Q: What does LDA on r2SCAN+rVV10 geometries give for a free-standing ZrO2 slab (parent phase: polar orthorhombic Pca21, orientation: (111), cation layers: 6) (polar axis c, with 1 × (OH⁻ added on the positive face and H⁺ added on the negative face), doped with 2 N for O and 1 O vacancy per 46 Å² cell, dopants in the middle layers) (remark: not checked against measurements; the doped film is only metastable)?
A: The solution energy (taking up NH3 and giving off H2O) is 2.922 eV per N.